Computed values

Within ωB97M-V//ωB97X-D3(BJ), gaseous B(NH2) (name: amidoboron) (remark: not checked against measurements) is found to have an adiabatic ionization energy of 9.04 eV.

Within DFT-PBEsol, Co diffusion in fcc Cu (bulk) (remark: the same calculation in r2SCAN missed its lab check) is found to have a migration barrier of the pair of substitutional Co and a vacancy on Cu sites of 1.11 eV.

Within r2SCAN molecular dynamics, one impact of a neutral 25 eV Ar atom on Mo(110), with half a layer of O in threefold hollows (2×1) (incident along the normal, on a line that passes 0.72 Å from O 1.1 Å above the top and 0.97 Å from Mo 0.1 Å below the top, slab at 0 K, depths below the host's highest atom, negative above it) (remark: one trajectory, not a mean) is found to have a depth of the projectile (at 46.3 fs) of -1.61 Å, a depth of the projectile (at 60.9 fs) of -2.12 Å, a depth of the projectile (at 74.8 fs) of -2.66 Å, a depth of the projectile (at 88.6 fs) of -3.22 Å and a depth of the projectile (at 102.4 fs) of -3.77 Å.

Within RPBE on rescaled r2SCAN geometries, N bound to the Si vacancy in TiSi (titanium silicide) in Pnma (nitrogen with 5 Ti in its first coordination shell) (remark: not checked against measurements) is found to have a binding energy of interstitial N to the vacancy (positive if they attract, without zero-point energy) of 2.38 eV and a binding energy of interstitial N to the vacancy (positive if they attract, with zero-point energy from r2SCAN) of 2.38 eV.

Within HSE06 on r2SCAN geometries, an O atom (bonded to 1 In, 1 Ga and 1 Zn; 3.56 Å from the defect) at an O vacancy holding one H (charge +1; as H on metal; the missing O was bonded to 1 Ga and 2 Zn; nearest metals Ga at 1.7 Å, Zn at 2.0 Å, Ga at 3.0 Å, Zn at 3.1 Å and Ga at 3.7 Å) in amorphous InGaZnO4 of low density (5.53 g/cm³) (remark: such values missed their lab check; a learned potential made the glass) is found to have a quadrupole coupling C_Q of ¹⁷O of 4.06 MHz.

Within harmonic transition-state theory on optB88-vdW//rev-vdW-DF2, decomposition of adsorbed RhCl(CO)2 to adsorbed RhCl(CO) and adsorbed CO on Rh(111) with 6.0 preadsorbed H atoms per nm² (in-plane cell area 1.01 nm²) (remark: the same calculation in rev-vdW-DF2 missed its lab check on clean surfaces' barriers; the saddle has no imaginary mode on a rigid slab; the saddle is mainly another motion than the bond's breaking; may be too fast, as any rise to the separated fragments isn't counted) is found to have a log10 of the forward rate constant in s⁻¹ (200 °C) of 11.0, a log10 of the forward rate constant in s⁻¹ (300 °C) of 11.3, a log10 of the forward rate constant in s⁻¹ (400 °C) of 11.5 and a log10 of the reaction probability per collision from the gas (300 °C, if the layer doesn't block it) of 0.0.

Within r2SCAN ΔSCF on r2SCAN+rVV10 geometries, a C atom (bonded to 3 H and C; one of 6 alike) of gaseous tris(acetylacetonato)aluminium (Al(acac)3) (isolated-molecule calculation) (remark: its lab check passed, but lacked some of these elements) is found to have a core-level C 1s binding energy (from the vacuum level, calibrated to one measured line) of 290.45 eV, a core-level C 1s binding-energy shift (relative to C bonded to 4 H in gaseous CH4) of -0.39 eV, an initial-state part of the C 1s shift (relative to C bonded to 4 H in gaseous CH4) of 0.41 eV and a final-state (screening) part of the C 1s shift (relative to C bonded to 4 H in gaseous CH4) of -0.80 eV.

an interstitial O2 molecule in amorphous In-Zn oxide (In:Zn = 2:1) (at a site beside a void where it rests at charge 0 as a triplet O2 molecule, with O bonded to Zn at 2.20 Å, and O bonded to Zn at 2.22 Å) was studied in HSE06 (relaxed in HSE06) (remark: a learned potential made the glass; not checked against measurements, and a related check on crystals missed; one site in one model), where its transition level below conduction band (0/-2) equals 0.76 eV.

A Ga atom (neighbours O at 1.85, 1.90, 1.94, 1.97 and 2.08 Å; nearest metal Ga at 2.91 Å; 5.39 Å from the defect) at an O vacancy (charge +1; the missing O was bonded to 2 Ga and 2 Zn; nearest metals Ga at 2.2 Å, Ga at 2.3 Å, Zn at 2.4 Å, Zn at 2.6 Å and Ga at 3.5 Å) in amorphous Ga-Zn oxide (Ga:Zn = 2:1) was studied in HSE06 on r2SCAN geometries (remark: a learned potential made the glass; this form is never the stable one in HSE06), where its net s spin on the atom (in its PAW sphere) equals 0.002 electrons, its net p spin on the atom (in its PAW sphere) equals 0.002 electrons and its net d spin on the atom (in its PAW sphere) equals 0.000 electrons.

gaseous InH(NEt2) (name: (diethylamido)hydridoindium) was studied in binary-encounter-Bethe (BEB) theory on Hartree-Fock orbitals with an ωB97M-V threshold (remark: not checked against measurements), where its total electron-impact ionization cross section at 8 eV equals 0.112 Å², its total electron-impact ionization cross section at 10 eV equals 0.648 Å², its total electron-impact ionization cross section at 12 eV equals 1.36 Å², its total electron-impact ionization cross section at 15 eV equals 2.98 Å², its total electron-impact ionization cross section at 20 eV equals 6.67 Å² and its total electron-impact ionization cross section at 30 eV equals 12.0 Å².

a neutral Sr atom interacting with a neutral Os atom in vacuum (lowest potential curve found, separated-atom asymptote set to zero) was studied in scalar-relativistic r2SCAN (remark: not checked against measurements), where its interaction energy (0.8 Å apart) equals 607.5 eV, its interaction energy (0.9 Å apart) equals 369.2 eV and its interaction energy (1 Å apart) equals 226.0 eV.

Within optB88-vdW//rev-vdW-DF2, the reaction SiCl3F* → SiCl2F* + Cl* on Ni-terminated δ-Ni2Si(100) (axes b < a < c) (remark: the same calculation in rev-vdW-DF2 missed its lab check) is found to have an activation barrier from the adsorbed reactant of 0.39 eV and an energy of the transition state relative to the gas-phase reactant of -0.54 eV.

The reaction Al* + 3 F* + 2 HCl(g) → Al vacancy + AlFCl2(g) + 2 HF(g) at a top Al atom (originally bonded to 5 F) on amorphous-phase AlF3 (surface area of 1.39 nm² per cell) was studied in HSE06-D3(BJ)//r2SCAN+rVV10 (remark: r2SCAN+rVV10 missed its lab check on which materials etch; one site of one small amorphous model), where its overall reaction energy per atom removed equals 4.24 eV.

Within r2SCAN+rVV10, the reaction N-H* + Ru(EtCp)(dmpd) → N-Ru(EtCp)* + Hdmpd (first ligand exchange; dmpd = 2,4-dimethylpentadienyl) on β-Si3N4(0001) substrate with reactive-site densities of 6.0 NH2/nm² and 6.0 NH/nm² (A = 1.50 nm² per surface cell) is found to have a zero-point correction to the activation barrier (from the adsorbed state) of -0.13 eV, a zero-point correction to the transition-state energy (relative to the separated reactants) of -0.12 eV, a zero-point correction to the adsorption energy before reaction of 0.01 eV and a zero-point correction to the reaction energy (from the separated reactants to the separated products) of -0.02 eV.

An In atom (bonded to 5 O; 3.85 Å from the defect) at an O vacancy holding one H (charge +1; as H on metal; the missing O was bonded to 1 In, 2 Ga and 1 Zn; nearest metals Ga at 1.8 Å, Ga at 2.1 Å, In at 2.2 Å, Zn at 2.4 Å and Zn at 3.6 Å) in amorphous In-Ga-Zn oxide (In:Ga:Zn = 1:2:1) was studied in DFT-r2SCAN (remark: not checked against measurements; a learned potential made the glass; without the cell's charged background, about 0.2 eV higher per unit of positive charge; with the core hole its sign may differ), where its initial-state In 1s binding-energy shift (relative to its element's mean in the defect-free film) equals 0.24 eV and its initial-state In 1s binding-energy shift (relative to the same atom without the defect) equals -0.04 eV.

Cl_i in YAG (Y3Al5O12) was studied in DFT-r2SCAN (remark: a lower state may be missing), where its unpaired electrons (charge +3) equals 0.0, its unpaired electrons (charge +1) equals 0.0 and its unpaired electrons (charge 0) equals 1.

Within rev-vdW-DF2//r2SCAN+rVV10, the etch step (*Ge)GeF3 + H2O(g) → *GeH + GeF3(OH)(g) (H2O breaking the last Ge-Ge back bond; once the site has reacted with 2 HF) on Ge(100)-(2×1), with one H on each dimer atom (1.28 nm² cell) (remark: not checked against measurements) is found to have an adsorption energy before reaction (negative if bound) of -0.32 eV.

Within DFT-HSE06, Sc_i in Si (ground-state configuration in each charge state) (remark: the spin is unsure) is found to have a transition level above the valence band top at a hydrostatic volume change of -1.5% (+1/0) of 0.900 eV, a transition level above the valence band top at a hydrostatic volume change of +1.5% (+1/0) of 0.952 eV, a transition level above the valence band top at -2% biaxial strain in the (001) plane in the most favourable orientation (+1/0) of 0.849 eV, a transition level above the valence band top at -1% strain under uniaxial stress along [110] in the most favourable orientation (+1/0) of 0.846 eV and a transition level above the valence band top at +1% strain under uniaxial stress along [110] in the most favourable orientation (+1/0) of 0.906 eV.

Within HISS, an N dangling bond (backed by two Si) near the interface of Si3N4 on Si(111) (0.8 Å into the amorphous Si3N4 from interface 1, Fermi level at the VBM of Si, against H2 molecules) (remark: one site in one model; a nearby site is lower; a lower state of another sort isn't counted; not checked against measurements) is found to have a formation energy from the H-passivated site (charge +1) of 3.01 eV.

Within RPBE//rev-vdW-DF2, Ti(CH3CH(CH3)O)2 adsorbed on Si-terminated C49-TiSi2(021) (axes a < c < b) (remark: the same calculation in rev-vdW-DF2 missed its lab check; the surface itself rearranges) is found to have a formation energy (against Ti(s), CH4(g), H2O(g) and H2(g)) of 2.75 eV.

the reaction Ru(Me-amd)(CO)2* → Ru(CO)2* + Me-amd* on Ru(10-15) (Me-amd: N,N'-dimethylacetamidinate) was studied in r2SCAN+rVV10//rev-vdW-DF2 (remark: the same calculation in rev-vdW-DF2 missed its lab check), where its activation barrier from the adsorbed reactant equals 0.24 eV.

Within rev-vdW-DF2, atomic O adsorbed on Si-terminated tetragonal MoSi2(112) precovered with 14.5 O per nm² (in-plane cell area 1.24 nm²) (remark: the surface itself rearranges; the layer has a lower arrangement that the search missed; may include a further rebuilding of the surface) is found to have a net Bader charge on the adsorbate of -1.56 e, a work function change on adsorption of 0.07 eV and a highest harmonic wavenumber of the adsorbate of 656 cm-1.

Within r2SCAN-D4//ωB97X-D3(BJ), SiBr4 + AlH(CH3)2 → SiHBr3 + Al(CH3)2Br (gas-phase ligand exchange) (remark: not checked against measurements) is found to have a transition-state enthalpy at 298 K (relative to the separated reactants, singlet path, step 1 of 2) of -5.3 kJ/mol.

BH2OC(CF3)(CHC(CF3)(O))(ads) → BHOC(CF3)(CHC(CF3)(O))(ads) + H(ads) on Ir(111) was studied in harmonic transition-state theory on optB88-vdW//rev-vdW-DF2 (remark: the same calculation in rev-vdW-DF2 missed its lab check on barriers; a bond is so stretched that an adsorbate may be little more than its pieces; the saddle has no imaginary mode on a rigid slab; the barrier may be too low, as DFT didn't follow the whole path; the barrier may be far too high, as the path may not begin at the reactant's lowest pose), where its log10 of the forward rate constant in s⁻¹ (200 °C) equals 9.0, its log10 of the forward rate constant in s⁻¹ (300 °C) equals 9.6 and its log10 of the forward rate constant in s⁻¹ (400 °C) equals 10.1.

Within HSE06 ΔSCF on r2SCAN geometries, a Ga atom (with a share of the trapped electrons; neighbours O at 1.87, 1.88 and 1.95 Å; nearest metal Ga at 2.44 Å; 1.71 Å from the defect) at an O vacancy holding one H (charge -1; as H on metal; the missing O was bonded to 3 Ga; nearest metals Ga at 1.5 Å, Ga at 1.7 Å, Ga at 2.2 Å, Ga at 2.9 Å and Ga at 3.4 Å) in Ga2O3 (amorphous) (remark: not checked against measurements; a learned potential made the glass; metals trap two of the electrons, and in HSE06 such forms are almost never as stable as charge +1; includes a lasting rearrangement of the glass; without the cell's charged background, about 0.2 eV higher per unit of positive charge) is found to have a core-level Ga 2p binding-energy shift (relative to its element's mean in the defect-free film) of -0.55 eV.

The reaction Ru(tmm)(CO)3 → Ru(tmm)(CO)2* + CO* (Ru(tmm)(CO)3 = tricarbonyl(trimethylenemethane)ruthenium) at a full inhibitor layer of CF3COOH (bound by CF3COOH → C2O2F3* + ½ H2; 5.6 per nm²) on bare TiN(100) (1.78 nm² cell, gas at 10 Pa) was studied in transition-state theory on optB88-vdW//r2SCAN+rVV10 (remark: not checked against measurements; from a constrained structure, not a true saddle; its electronic state is in doubt; with estimated vibrations), where its Arrhenius activation energy of the reaction from the adsorbed state (250 °C) equals 5.66 eV and its log10 of the rate constant of the reaction from the adsorbed state in s⁻¹ (250 °C) equals -43.2.

the Ca-Pd-Cd compound Ca2Pd2Cd in Immm (r²SCAN geometry, a < b < c setting) was studied in DFT-PBEsol, where its product ρλ of resistivity and mean free path (constant mean free path, along a) equals 10.6 ×10⁻¹⁶ Ω m², its product ρλ of resistivity and mean free path (constant mean free path, along b) equals 15.5 ×10⁻¹⁶ Ω m², its product ρλ of resistivity and mean free path (constant mean free path, along c) equals 18.6 ×10⁻¹⁶ Ω m² and its product ρλ of resistivity and mean free path (constant mean free path, from the conductivity's mean over directions) equals 14.1 ×10⁻¹⁶ Ω m².

The reaction O-[C4H12NSi]* + MoOF4 → O-MoOF3* + [C4H12NSi]F at a full inhibitor layer of bis(dimethylamino)dimethylsilane (bound by SiMe2(NMe2)2 + H* → SiC4H12N* + C2H7N; 1.8 per nm²) on amorphous Al2O3 film surface with an areal OH density of 7.2/nm² (1.11 nm² periodic slab, gas held at 10 Pa) was studied in transition-state theory on optB88-vdW//r2SCAN+rVV10 (remark: not checked against measurements; from a constrained structure, not a true saddle; one patch of a glass that a learned potential made; other bonds change too; the slab has a lower form; with estimated vibrations), where its log10 of the net rate per site in s⁻¹, ignoring competing reactions (250 °C) equals -3.0, its log10 of the net rate per site in s⁻¹, ignoring competing reactions (400 °C) equals -2.4 and its log10 of the net rate per site in s⁻¹, ignoring competing reactions (550 °C) equals -2.0.

Within LAK, Al on W's site in a stack of orthorhombic Hf0.5Zr0.5O2 between W(001) electrodes with 6.0 more O per nm² (outermost electrode layer at interface 1, site coordinated by 2 O + 6 W, 7.5×10¹³ cm⁻²) (remark: one site in one model; only its sign was checked against measurements) is found to have a shift of the electron barrier (positive if the effective work function rises) of -0.15 eV.

Within CCSD(T)//ωB97X-D3(BJ), the gas-phase dissociative electron attachment e⁻ + CoI(CO) → CoI⁻ + CO (remark: not checked against measurements; a ground state's spin is unsure) is found to have a thermochemical threshold energy at 0 K of 0.34 eV.

Within binary-encounter-Bethe (BEB) theory on Hartree-Fock orbitals with an ωB97M-V threshold, gaseous MoBr3 (name: molybdenum tribromide) (remark: not checked against measurements; Hartree-Fock's electronic state may differ from DFT's) is found to have an electron-impact ionization rate coefficient (Maxwellian electrons, kT = 2 eV) of 4.8e-16 m³/s, an electron-impact ionization rate coefficient (Maxwellian electrons, kT = 3 eV) of 3.9e-15 m³/s, an electron-impact ionization rate coefficient (Maxwellian electrons, kT = 5 eV) of 2.5e-14 m³/s and an electron-impact ionization rate coefficient (Maxwellian electrons, kT = 10 eV) of 1.2e-13 m³/s.

An Al atom (bonded to 3 C, and to O of the surface) of intact adsorbed AlEt3 on am-SiO2 with a surface OH concentration of 4.1 per nm² (adsorbed at a surface density of 0.69 × 10¹⁴ per cm²) was studied in r2SCAN ΔSCF on r2SCAN+rVV10 geometries (remark: its lab check passed, but had no case like this; one small patch, and a learned potential made the glass; the surface is metastable, as it has a lower form; its calibration, in a metal, may not carry over; at best metastable, as a reacted form is lower), where its core-level Al 2p3/2 binding energy (from the vacuum level of the adsorbate-free surface, calibrated to one measured line) equals 77.69 eV.